Calculated properties

compound & symmetry & case & functional & remark & result \\
\hline
solid Mo(C6H8N)3 (C6H8N has SMILES Cc1ccc(C)[n-]1) & - & molecular crystal, space group P21/c, Z = 8 in the primitive cell & rev-vdW-DF2 & this method missed its lab check on differences between like compounds; this functional's sublimation energies depend on the pseudopotentials & static sublimation energy without vibrational contributions 126.6 kJ mol⁻¹; Δ$_{sub}$H at 298 K (approximated by static Δ$_{sub}$E − 2RT) 121.6 kJ mol⁻¹; static sublimation energy without molecular relaxation 132.6 kJ mol⁻¹; intramolecular energy change on going from the crystal conformation to the relaxed gas-phase conformation -6.0 kJ mol⁻¹ \\
reaction Ni(iPr-amd)2* → Ni(iPr-amd)* + iPr-amd* on Al/Ni-terminated NiAl(110) precovered with 2.4 CH3 per nm² & - & 1.64 nm² cell, iPr-amd: N,N'-diisopropylacetamidinate & harmonic transition-state theory on r2SCAN+rVV10//rev-vdW-DF2 & the same calculation in rev-vdW-DF2 missed its lab check on clean surfaces' barriers; any barrier to entering the layer is left out; only an estimate, as no saddle converged; may be too fast, as any rise to the separated fragments isn't counted & log10 γ (reaction probability per gas-phase collision with the surface, no blocking by the layer, 300 °C) 0.0 \\
interstitial H in amorphous In-Ga oxide (In:Ga = 1:2) & - & 180-atom sample no. 1 & HSE06 (relaxed in HSE06) + transition-state theory with r2SCAN prefactors & a learned potential made the glass; the activation energy is too high, to judge by measurements & log₁₀(D / cm² s⁻¹) in charge state +1 at 100 °C -19.1; log₁₀(D / cm² s⁻¹) in charge state +1 at 200 °C -15.4; log₁₀(D / cm² s⁻¹) in charge state +1 at 300 °C -13.1; log₁₀(D / cm² s⁻¹) in charge state +1 at 400 °C -11.4 \\
iridium & Fm$\bar{3}$m & (111) cleavage through a layer of interstitial N, 3.91 N atoms/nm² (1 per 4 primitive surface cells), charge-neutral supercell, cleaved between atomic layers 2.22 Å apart & r2SCAN & - & normal traction T$_n$ at rigid opening δ = 0.25 Å 34.6 GPa; normal traction T$_n$ at rigid opening δ = 0.37 Å 37.3 GPa; normal traction T$_n$ at rigid opening δ = 0.45 Å 36.6 GPa; normal traction T$_n$ at rigid opening δ = 0.65 Å 30.4 GPa; normal traction T$_n$ at rigid opening δ = 0.9 Å 21.1 GPa; normal traction T$_n$ at rigid opening δ = 1.4 Å 8.96 GPa \\
amorphous In-Zn oxide (In:Zn = 2:1) & - & In atom (bonded to 6 O at 2.16 to 2.33 Å), defect-free, quenched sample 3 & HSE06 on r2SCAN geometries & such values missed their lab check, which had only other elements; a learned potential made the glass; the sign means little, as η is near 1 & ¹¹⁵In NQCC (C_Q) -143 MHz \\
InGaZnO$_4$ with an amorphous structure & - & O atom (neighbours Ga at 1.85 Å (which has 4 O), Ga at 1.98 Å (5 O), In at 2.25 Å (5 O); 2.39 Å from the defect) at an O vacancy (charge +2; the missing O was bonded to 2 Ga and 1 Zn; nearest metals Zn at 2.1 Å, Ga at 2.4 Å, Zn at 2.9 Å, Ga at 2.9 Å and In at 3.1 Å) & r2SCAN & such values missed their lab check; a learned potential made the glass & ¹⁷O C_Q -3.74 MHz; electric-field-gradient (EFG) asymmetry η 0.73 \\
a-InGaO (In:Ga = 1:1) & - & Ga atom (bonded to 5 O at 1.84 to 2.01 Å), undefected host, quenched structure no. 6 & r2SCAN & such values missed their lab check; a learned potential made the glass; the sign means little, as η is near 1 & ⁷¹Ga NMR quadrupolar coupling parameter C_Q -14.1 MHz; electric-field-gradient (EFG) asymmetry η 0.91 \\
SiH$_3$CH$_3$* → CH$_3$* + SiH$_3$* on Si-terminated NbSi$_2$(10$\bar{1}$2) with 7.8 CH$_3$O nm⁻² preadsorbed & - & in-plane cell area 1.53 nm² & harmonic transition-state theory on RPBE//rev-vdW-DF2 & the surface itself rearranges; an adsorbed state may be short-lived; the layer rearranges into a higher form than its reference, and a lower one may exist; only an estimate, as no saddle converged; the reactant is unbound in this method, so this means little & base-10 logarithm of the forward reaction rate constant in s⁻¹ at 200 °C -27.6; base-10 logarithm of the forward reaction rate constant in s⁻¹ at 300 °C -21.1; base-10 logarithm of the forward reaction rate constant in s⁻¹ at 400 °C -16.6 \\
ordered Hf$_{0.5}$Zr$_{0.5}$O$_2$ & Pc & $\mathrm{Rh_{Hf}}$ defect, polar orthorhombic phase, Hf and Zr in alternate (001) planes, charge +1, spin 1, about C1 symmetry, nucleus: Rh with 6 O at 1.80 to 2.07 Å, part of the defect and with the most spin & DD-PBE0 on HSE06 geometries & - & Voronoi spin population of the atom 1.079 electrons \\
an O vacancy with added 2 H near the interface of orthorhombic Hf0.5Zr0.5O2(100) on amorphous SiO2 & - & 3.0 Å into the orthorhombic Hf0.5Zr0.5O2 from interface 1 & HSE06 & one site in one model & total spin magnetic moment (q = +2) 0.00 μB \\
amorphous In-Ga-Zn oxide (In:Ga:Zn = 3:2:1) & - & O atom (of a hydroxyl; neighbours Ga at 1.86 Å (which has 4 O), In at 2.19 Å (6 O); H at 0.995 Å; 1.0 Å from the defect) at interstitial H (charge +1; as a hydroxyl; nearest metals Ga at 2.5 Å, In at 2.7 Å, Zn at 2.8 Å, Ga at 3.1 Å and In at 3.1 Å) & r2SCAN with half a core hole & such values missed their lab check; a learned potential made the glass; includes a lasting rearrangement of the glass & defect-induced shift of the same atom's O K-edge onset 2.24 eV; O K-edge absorption centroid shift relative to the same atom without the defect 1.83 eV \\
Ge(100)-2×1 saturated with one OH and one H per dimer (OH groups aligned on one side of the row) & - & band of the Hf-N stretch of N bonded to two C and Hf (mixed with the rock of CH3 bonded to C; the highest in wavenumber of 3 such; one mode per cell) at the reacting site after the step O-H* + Hf(NEtMe)4 → O-Hf(NEtMe)3* + HNEtMe, in-plane cell area of 1.3 nm² & rev-vdW-DF2 & not checked against measurements; the product may have lower forms & infrared intensity I$_⊥$ (per cell, field perpendicular to the surface plane) 1.9 km/mol \\
alpha-Al2O3 & R-3c & C on O's site next to Hf on Al's site, charge 0, spin 1/2, about C1 symmetry, nucleus: Al with 5 O at 1.83 to 2.09 Å and 1 C at 1.94 Å, 1.94 Å from the atom with the most spin & HSE06 & the isotropic part lacks core polarization & a$_{iso}$(²⁷Al) -25.4 MHz; ²⁷Al dipolar hyperfine coupling b (A$_∥$ = a$_{iso}$ + 2b) 2.65 MHz \\
in-plane Hf diffusion at the Ir(111)/TiN(111) coincidence interface (Ti-terminated TiN) & - & commensurate 16:13 interface supercell, rotated 13.9°, TiN strained 0.8%/0.8% & r2SCAN & this method missed its lab check; an idealized interface & energy of substitutional Hf relative to the lowest-energy Hf configuration there 0.00 eV \\
the aqueous cleavage of the Si-Cl bond of Si(SiH3)3-Cl (a cluster model of silicon after a halogen's etch) by HF2⁻ & - & 2 further explicit waters, etchant at 1 mol/L, associative path & DLPNO-CCSD(T)/CBS//B3LYP-D4 plus ωB97M-V/SMD solvation & this method missed its lab check; in ωB97M-V/SMD it lies below a neighboring minimum, so is no barrier from that side & free energy of the Si–F bond-forming transition state TS1 relative to the isolated reactants at 25 °C 21.2 kJ mol⁻¹ \\
tetragonal (P42/nmc) HfO2 with Y on 6.25% of the cation sites and compensating vacancies on 1.56% of the O sites & - & clamped to the polar phase's (001) plane at -2% biaxial strain, in its own lowest orientation, one quasi-random Hf30Y2O63 cell & LDA & the same calculation in r2SCAN+rVV10 missed its lab check & energy difference from the polar Pca2_1 film, E − E$_{film}$(Pca2_1) 15.8 meV per formula unit \\
NH$_2$ on Ru(10$\bar{1}$5) in the presence of preadsorbed EtCp (1.8 ligands/nm²) & - & in-plane cell area 1.69 nm² & rev-vdW-DF2 & this method missed its lab check on clean surfaces; the clean surface's cell may differ in width & change in adsorbate binding energy from the clean surface (positive = weakened, negative = strengthened) 0.15 eV \\
In-Ga-Zn oxide (amorphous, 2:1:3 metal atomic ratio) & - & O atom (neighbours Zn at 2.03 Å (which has 4 O), In at 2.10 Å (5 O), Zn at 2.17 Å (5 O), In at 2.17 Å (6 O); 3.36 Å from the defect) at an O vacancy (charge 0; the missing O was bonded to 2 In and 2 Zn; nearest metals Zn at 1.4 Å, In at 1.8 Å, Zn at 1.9 Å, In at 2.5 Å and In at 3.5 Å) & LAK ΔSCF on r2SCAN geometries & not checked against measurements; a learned potential made the glass & O 1s chemical shift in binding energy, referenced to the average of all O sites in the defect-free film -0.34 eV \\
an extra Bi atom in amorphous WSi2 & - & relaxed from the largest voids, mean over sites & RPBE on r2SCAN geometries & not checked against measurements; a learned potential made the glass & solution energy relative to bulk Bi 2.50 eV \\
In-Ga-Zn oxide (amorphous, 2:1:2 metal atomic ratio) & - & In atom (neighbours O at 2.06, 2.13, 2.16, 2.17 and 2.25 Å; nearest metal Zn at 3.05 Å; 5.23 Å from the defect) at an O vacancy holding one H (charge 0; as H on metal; the missing O was bonded to 2 Ga and 1 Zn; nearest metals Ga at 1.7 Å, Zn at 1.9 Å, Ga at 2.3 Å, Zn at 3.0 Å and In at 3.4 Å) & LAK on r2SCAN geometries & not checked against measurements; a learned potential made the glass; it may ionize in a larger cell; the isotropic part lacks core polarization; this form is never the stable one in HSE06 & isotropic hyperfine interaction with the indium-115 nucleus 137 MHz; principal value of A(¹¹⁵In) with the smallest magnitude 136 MHz; second-strongest principal hyperfine coupling to the indium-115 nucleus 136 MHz; principal hyperfine parameter A$_{ii}$ of ¹¹⁵In (largest in magnitude) 138 MHz \\
0.5 ML O(3-fold hollow)/Mo(110)-(2×1) & - & O atom (bonded to C, and to 2 Mo of the surface; one of 2 alike) of intact adsorbed tricarbonyl(1,3-cyclohexadiene)ruthenium, coverage = 0.89/nm2 & RPBE ΔSCF on r2SCAN+rVV10 geometries & not checked against measurements; a bond of the surface opens & core-level O 1s binding-energy shift (relative to O bonded to C in gaseous Ru(chd)(CO)3, after adding the adsorbate-free surface's work function) -2.61 eV \\
β-Ga2O3 & C2/m & Fe on Ga's site next to interstitial H, on the Ga site with 6 O neighbours at a mean 2.00 Å, net spin 5 μB at charge +1 and 4 μB at charge 0, in a metastable form at charge +1 & r2SCAN & the host also self-traps holes; such energies were too low in their lab check & vertical optical emission energy, defect to valence band, charge 0 before capture 1.63 eV \\
amorphous SiO2 with 4.1 OH per nm² & - & band of the Si-O stretch of O bonded to Ru and Si (the higher in wavenumber of 2 such; one mode per cell) at the reacting site after the step O-H* + O-Ru(C5H5)* → (O)2Ru* + CpH (earlier: RuCp2 binds at O-H and loses Cp as CpH), 1.5 nm² cell & PBEsol & not checked against measurements; one small patch, and a learned potential made the glass; the product may have lower forms & infrared intensity I$_⊥$ (per cell, field perpendicular to the surface plane) 120 km/mol \\
rock-salt lead selenide & - & $\mathrm{Na_{Pb}}$ defect & HSE06 & - & shortest Na–Se separation, defect charge -1 3.07 Å; Na displacement from the ideal lattice site, charge state -1 0.00 Å \\
extra germanium atom in an interstitial position near the boundary between HfO$_2$/SiO$_2$ and the (001) face of Si$_{0.75}$Ge$_{0.25}$ strained to match silicon & - & 2.3 Å into the amorphous SiO2 from interface 4, the lower (001) face of Si0.75Ge0.25 against SiO2, bonded to 3 O at charge +2, bonded to 1 H + 1 O + 1 Si at charge 0 & HSE06 & one site in one model; the defect moves or rebonds away from this site & total spin magnetic moment (q = 0) 0.00 μB; d(Ge–H), shortest bond of the Ge atom, q = 0 1.570 Å; net atomic charge on the Ge atom from IAO population analysis, charge state 0 0.12 e \\
clean (010) face of orthorhombic NiSi (Pnma, shortest axis b) & - & O atom (bonded to C; O-C 1.16 Å; one of 3 alike) of intact adsorbed Ni(CO)4, coverage = 0.89/nm2 & RPBE ΔSCF on r2SCAN+rVV10 geometries & its lab check passed, but had no case like this; the thin slab distorts; the surface is metastable, as it has a lower form; partly dissociated, with a bond stretched by over 18%; at best metastable, as a reacted form is lower & binding energy of the O 1s photoemission line (zero at the Fermi level, calibrated using one measured line) 531.90 eV \\
monoclinic zirconia & - & $\mathrm{N_{O}}$–$\mathrm{Al_{Zr}}$ complex, q = +3, S = 1/2, 3-fold coordinated O site with a mean Zr–O distance of 2.09 Å, approximate C1 symmetry & PBEsol on HSE06 geometries & - & sum of Al atomic spin populations 0.01 electrons; sum of N atomic spin populations 0.50 electrons; sum of O atomic spin populations 0.43 electrons; sum of Zr atomic spin populations 0.06 electrons \\
bare θ-TaN(0001), ending in Ta & - & ordered monolayer of the amine C4H11N (R-NH2 → RNH2*, R = butyl), 5.38 molecules per nm², 2 per cell & BEEF-vdW on rev-vdW-DF2 geometries & not checked against measurements; the uncoated surface has a lower, rebuilt form & reaction energy per molecule relative to the uncoated surface and gas-phase molecules (negative = favorable) -0.85 eV \\
gas-phase dissociative ionization e⁻ + PMe2(NiPr2) → PMe2 + NiPr2⁺ (rearranged) + 2 e⁻ & - & - & B2GP-PLYP-D3(BJ)//ωB97X-D3(BJ) & not checked against measurements & thermodynamic threshold energy at 0 K 7.47 eV \\
gallium antimonide & F$\bar{4}$3m & [100] tensile test under a steady hydrostatic tensile preload of 2 GPa, otherwise free to deform, stress and strain zeroed after preloading & r2SCAN & - & separation of the gallium–antimony neighbours most extended by the load at 27.5% applied tensile strain 2.899 Å; separation of the gallium–antimony neighbours most extended by the load at 30% applied tensile strain 2.920 Å; separation of the gallium–antimony neighbours most extended by the load at 32.5% applied tensile strain 2.939 Å; separation of the gallium–antimony neighbours most extended by the load at 35% applied tensile strain 2.950 Å \\
($\bar{1}$11) HfF$_4$ surface & - & ligand transfer F* + Hhfac → hfac* + HF, which hands hfac to a top Hf atom (originally bonded to 6 F), surface area of 1.78 nm² per cell & rev-vdW-DF2//r2SCAN+rVV10 & not checked against measurements & energy of the most strongly bound state found relative to the separated reactants -1.13 eV; energy of the separated products relative to the most strongly bound state found 0.77 eV \\
clean (10$\bar{1}$0) surface of wurtzite ZnO & - & surface Zn atom (bonded to 3 O, and to Cl of the adsorbate; 0.1 Å below the adsorbate-free surface's top heavy atom) beside the adsorbed product of the step Si2Cl6 → SiCl3* + SiCl3* (SiCl3 = trichlorosilyl), coverage = 0.75/nm2 & HSE06 ΔSCF on r2SCAN+rVV10 geometries & its lab check passed, but had no case like this; the product may have lower forms & Zn 2p3/2 core-level shift with respect to the substrate line 0.26 eV \\